Calculated properties

At the PBEsol on r2SCAN geometries level, the N primary knock-on atom (PKA) in GaN (P6₃mc) (wurtzite, PKA bonded to 4 Ga, 192-atom supercell at 0 K, recoil direction [0.19 0.81 -1 0.17], 14° from the direction to a bonded neighbor, impact parameter 0.5 Å with the Ga atom 1.9 Å ahead, single trajectory at a PKA energy of 20.6 eV) (remark: not checked against measurements) shows a trajectory's peak potential energy above that of the defect-free crystal of 16.06 eV.

At the r2SCAN level, Si diffusion by exchange with a vacancy in Ru₂Al₃ (I4/mmm) (from Si_Ru plus V_Ru, ground-state pair has Si moved to the Al sublattice, rich-limit chemical potentials from the elements or vanishing vacancy formation energy, competing compounds neglected) (remark: this method missed its lab check; may not be converged with the cell's size; an upper bound; diffusion in real samples may be far faster) shows a diffusion activation energy at the equilibrium vacancy concentration under Ru-rich conditions of 4.65 eV and a diffusion activation energy at the equilibrium vacancy concentration under Al-rich conditions of 2.73 eV.

According to r2SCAN with a full core hole, an O atom (neighbours Zn at 1.95 Å (which has 4 O), Zn at 2.12 Å (4 O), In at 2.19 Å (5 O), In at 2.35 Å (6 O); 2.2 Å from the defect) at an O vacancy (charge +2; the missing O was bonded to 1 In and 4 Zn; nearest metals Zn at 2.0 Å, Zn at 2.1 Å, Zn at 2.3 Å, In at 2.4 Å and Zn at 3.0 Å) in amorphous In-Zn oxide (In:Zn = 1:3) (remark: such values missed their lab check; a learned potential made the glass; includes a lasting rearrangement of the glass) has an O K-edge onset energy relative to that of the same atom in the defect-free cell of 0.11 eV and a change in oxygen K-edge X-ray absorption centroid energy from that of the same atom without the defect of 0.01 eV.

At the HSE06 on r2SCAN geometries level, an O atom (bonded to 2 In and 2 Ga at 1.87 to 2.38 Å) in amorphous multicomponent oxide with In, Ga and Zn cations in a mole ratio of 1:2:1 (quenched structure 5, no defects) (remark: such values missed their lab check; a learned potential made the glass) shows a C_Q (e²qQ/h) of ¹⁷O of 2.66 MHz.

According to r2SCAN+rVV10, a rutile (TiO₂)_8 cell with Zn occupying 1 of the Ti sites and 1 of the interstitial sites (lowest-energy configuration found, relaxed to zero stress, space group P1, parent rutile axes with a ≤ b) (remark: not checked against measurements; functionals give different forms of the rutile cell; from finite fields, so perhaps 2-3% low) has an aa component of the electronic dielectric tensor of 5.76, a relative permittivity at optical frequencies for E ∥ b of 5.78 and a c-axis electronic dielectric constant of 6.60.

At the HSE06 on r2SCAN geometries level, an O atom (bonded to 3 Ga at 1.85 to 1.91 Å) in a-Ga-Zn-O (cation ratio Ga:Zn = 5:1) (quenched structure 8, no defects) (remark: such values missed their lab check; a learned potential made the glass) shows a C_Q (e²qQ/h) of ¹⁷O of 6.53 MHz.

According to RPBE//rev-vdW-DF2, AlI₃_ads + CuCl_ads → AlClI₃_ads + Cu_ads on mixed Al/Cu-terminated η2-CuAl(001) (b < c < a) (remark: the barrier may be too low, as DFT didn't follow the whole path; the top lies below the separated reactants or products) has an activation energy relative to the separately adsorbed reactants of 0.43 eV.

According to r2SCAN-D4/SMD//B3LYP-D4, the H₃PO₄-assisted Si-N hydrolysis step in aqueous etching of SiCN (modeled by the SiF₃-NHSi(CH₃)₃ cluster) (3 additional explicit water molecules, 1 M etchant, associative mechanism) (remark: this method missed its lab check) has a free energy of the pre-reaction complex with respect to the isolated reactants at 25 °C of 21.9 kJ mol⁻¹, a ΔG_TS1 relative to the sum of the isolated reactants (Si–O bond making, T = 25 °C) of 32.1 kJ mol⁻¹, a Gibbs energy change from the separated reactants to the first intermediate (adduct) at 25 °C of 19.2 kJ mol⁻¹, a Gibbs free energy change from the isolated reactants to the second transition state (hydrogen transfer) at 25 °C of 13.1 kJ mol⁻¹, a Gibbs free energy change from the separated reactants to the second intermediate, an adduct, at 25 °C of -22.0 kJ mol⁻¹ and a ΔG(TS3, Si–O formation) vs. separated reactants at 25 °C of -2.6 kJ mol⁻¹.

At the HSE06 at r2SCAN's lattice level, a pair made of the H interstitial and the H interstitial (Hᵢ–Hᵢ) in hexagonal La₂O₃ (P-3m1) (charge 0, C2h symmetry, local vibrational mode: the 3rd highest of 4, mainly a rattling of the whole H2 molecule) shows a mode frequency (harmonic) of 712 1/cm.

According to ωB97X-D3(BJ), the exit-channel complex of the gas-phase reaction Ni(acac)2 + SiH₂I₂ → Ni(acac)I + SiH₂IOC(CH₃)(CHC(CH₃)(O)) (triplet; acac: acetylacetonate) has a Ni···I separation in the additional bonding contact between the reactants of 2.62 Å, a bond order (Mayer) of the additional Ni···I bonding interaction between the reactants of 0.61, a Hirshfeld charge of the first reactant fragment of 0.21 e and an integrated spin density on the atoms of reactant 1 of 1.84.

According to r2SCAN, an O dangling bond (backed by one Si) with added F near the interface of SiO2 on Si0.75Ge0.25(001) strained to Si (5.4 Å into the amorphous SiO2 from interface 1) (remark: one site in one model; the site was built around H, so may be tight; a lower structure may be missing; the passivant doesn't stay bonded at the defect; the defect moves or rebonds away from this site; not checked against measurements) has an energy gain on capture of a free F atom (positive if bound) without change of the charge state -1 of 2.61 eV, a binding energy relative to an isolated F atom (positive if bound) with the Fermi level at the valence band maximum of Si₀.₇₅Ge₀.₂₅ of 2.61 eV, a fluorine binding energy referenced to the isolated atom (Fermi energy at the center of the Si₀.₇₅Ge₀.₂₅ bandgap, positive if favorable) of 2.61 eV and a F removal energy referenced to the free atom at EF = Ev + Eg of Si₀.₇₅Ge₀.₂₅ (positive if bound) of 2.61 eV.

At the HSE06 on r2SCAN geometries level, an O atom (bonded to 1 In and 3 Zn; 3.33 Å from the defect) at an O vacancy holding two H (charge +2; as one H on metal and a hydroxyl; the missing O was bonded to 2 In and 1 Zn; nearest metals Zn at 1.9 Å, In at 2.0 Å, In at 2.0 Å, In at 3.2 Å and Zn at 3.9 Å) in amorphous In-Zn oxide (In:Zn = 1:2) (remark: such values missed their lab check; a learned potential made the glass) shows a C_Q (e²qQ/h) of ¹⁷O of 2.68 MHz.

According to HSE06, extra O atom at an interstitial site near the amorphous Al₂O₃/amorphous InGaZnO₄ interface (4.1 Å into the amorphous InGaZnO4 from interface 2, bonded to 1 Ga + 1 O + 1 Zn at charge 0, bonded to 1 Al + 2 In + 1 Zn at charge -2, Fermi level at the VBM of amorphous InGaZnO4, against O2 molecules) (remark: one site in one model; not checked against measurements) has a formation energy of the defect with charge q = 0 of 1.13 eV.

At the transition-state theory on rev-vdW-DF2//r2SCAN+rVV10 level, the etch step *InF3 + HF(g) → *InF3-F + H (on 1 O) (HF splitting its H-F bond) on fluorinated bixbyite In2O3(111), with 10.1 F per nm² (at a site with one In that starts bonded to O at 2.09, O at 2.17, O at 2.29, F at 2.11, F at 2.16 and F at 2.24 Å, 1.78 nm² cell) (remark: not checked against measurements; a barrierless path may exist; a higher saddle may lie on the way; a lower path may exist; a surface atom is also pulled from its site; the surface has many forms, and lower ones may exist) shows a decadic logarithm of the barrier-crossing frequency per vacant site in s⁻¹ from the gas at 1 Torr and 250 °C of -1.3, a decadic logarithm of the barrier-crossing frequency per vacant site in s⁻¹ from the gas at 1 Torr and 600 °C of 0.3, a log10 of the rate constant in s⁻¹ for passage from the adsorbed state through the TS at 25 °C of -7.4, a log10 of the rate constant in s⁻¹ for passage from the adsorbed state through the TS at 250 °C of 1.5 and a log10 of the rate constant in s⁻¹ for passage from the adsorbed state through the TS at 600 °C of 6.2.

At the r2SCAN+rVV10 level, CF4 adsorbed on Ge(100)-(2×1), with one H on each dimer atom (coverage 0.78 per nm², intact) shows a minimum non-bonding separation of adsorbate F from surface Ge of 3.53 Å and a largest Δr(C–F) upon adsorption of 0.004 Å.

According to ωB97X-D3(BJ), Rh(Me-amd)(CO)₂ + CH₄ → RhH(Me-amd)(CH₃)(CO)₂ (oxidative addition, gas phase) (Me-amd: N,N'-dimethylacetamidinate) has a ΔrS(298 K, 1 bar) of -133.4 J/(mol K) and a zero-point energy correction to the reaction enthalpy of 1.6 kJ mol⁻¹.

According to HSE06-D3(BJ)//r2SCAN+rVV10, the reaction Sn* + 4 F* + 2 Zn(C2H5)2(g) → Sn vacancy + SnF2(C2H5)2(g) + 2 ZnF(C2H5)(g) at a top Sn atom (originally bonded to 6 F) on SnF₄(001) surface (1.65 nm² slab cell) (remark: r2SCAN+rVV10 missed its lab check on which materials etch) has an overall reaction energy, normalised to the number of atoms removed of 2.43 eV.

At the r2SCAN on r2SCAN+rVV10 geometries level, an O atom (in Cl2MoO; bonded to Mo, and to Si and Co of the surface) of reacted MoOCl4 (split into Cl2MoO (on Co and Si), Cl (on Si) and Cl (on Co and Si)) on clean Si-Co-Si trilayer-terminated CoSi₂(111) (0.91 nm⁻² coverage) (remark: other products may be lower) shows a ground-state QTAIM charge of O of -1.30 e, a final-state Bader charge of O, including the core-hole charge of -0.86 e and a ΔN_Bader of the adsorbate (core-hole state minus ground state, overestimates charge transfer) of 0.72.

At the RPBE on rescaled r2SCAN geometries level, an excess carbon atom in a-Ta₅₀C₂₅N₂₅ (in one cell, at the most stable site, with nearby atoms C 1.46, Ta 2.14, Ta 2.28, Ta 2.39, Ta 2.46, Ta 2.47, Ta 2.68 Å away, without zero-point energy) (remark: not checked against measurements; a learned potential made the glass) shows a solution energy per atom at the lowest-energy site, referenced to diamond of -0.37 eV.

At the PBEsol on HSE06 geometries level, a pair made of Ti substituting for Al and Be substituting for Al (Ti_Al–Be_Al) in 2H-AlN (charge +1, spin 1/2, about Cs symmetry, nucleus: N with 3 Al at 1.89 Å, with the most spin) shows a ¹⁴N Fermi contact hyperfine constant of 15.2 MHz, a ¹⁴N anisotropic hyperfine constant b (A∥ = a + 2b) of 28.0 MHz, a ¹⁴N quadrupole coupling constant e²qQ/h of 4.64 MHz and a site spin magnetisation (Voronoi-cell integration) of 0.610 electrons.

At the PBEsol level, K migration by the interstitial mechanism in θ-Al2O3 (C2/m) (path: the lowest for long-range travel along one line, charge +1) (remark: not checked against measurements) shows a ΔP_min, lowest principal value of the transition-state elastic dipole tensor less the orientational average of the ground-state one (P > 0 for expansion) of -22.1 eV, an intermediate principal value of the saddle-point elastic dipole tensor relative to the orientation-averaged ground state (positive = expansive) of 8.5 eV and a largest principal value of the saddle-point elastic dipole tensor relative to the orientationally averaged ground-state dipole tensor (positive for lattice expansion) of 16.7 eV.

At the HISS level, Pd substituting for Ga (Pd_Ga) in cubic GaAs (spin state with total moment 2 μB for defect charge +1 and 3 μB for defect charge 0) (remark: the spin is unsure) shows a ΔQ (+1/0) of 1.81 amu^½ Å and a largest single-atom relaxation between charge states +1 and 0 of 0.07 Å.

At the rev-vdW-DF2 level, an ordered monolayer of the carboxylic acid C13H23F3O2 (R-COOH → RCOO* + ½ H2, R = 12,12,12-trifluorododecyl) on pristine (111) facet of Au (grafting density 4.58 molecules/nm², 1 per simulation cell) (remark: this kind of calculation missed its lab check; without the herringbone reconstruction) shows a height of the monolayer's topmost atom above that of the uncoated surface, excluding hydrogen atoms of 16.5 Å.

According to r2SCAN+rVV10, the band of the rock of SiH3 bonded to Si (mixed with the motion of the slab's own bonds; 2 modes per cell) at the reacting site after the step SiH4(g) → SiH3* + H* (at the two atoms of one dimer (bare Si and bare Si)) on clean Si0.5Ge0.5(001)-2×1 (2.5 nm² cell) (remark: not checked against measurements; the product may have lower forms) has an IR intensity per cell with the field normal to the surface of 1.2 km/mol.